Calculated properties

Calculations on NaTl-type LiZn (space group Fd-3m) with r²SCAN yield a Zn 3d partial density of states at the Fermi level per eV per Zn atom of 0.005. Calculations on Y3Sc7Pt4 (space group C2/m) with r²SCAN yield an Y 4d partial density of states at the Fermi level per eV per Y atom of 1.39, a Sc 3d partial density of states at the Fermi level per eV per Sc atom of 1.13 and a Pt 5d partial density of states at the Fermi level per eV per Pt atom of 0.12. With r2SCAN + SOC, we obtain for Na₂Pb₂(CO₃)₃ (space group No. 38) a band gap E_g including spin-orbit coupling (r2SCAN) of 3.72 eV. With r2SCAN+U shifted to the HSE06 gap, we obtain for MgCo3MnO8 (space group C2) a calculated absorption onset energy minus bandgap of 0.12 eV, an E_onset (direct absorption, α = 10/μm) of 2.96 eV, a direct absorption coefficient at 589 nm of 0.00 per μm and a photovoltaic efficiency limit of a 0.5 μm film from direct optical transitions of 11.0 %.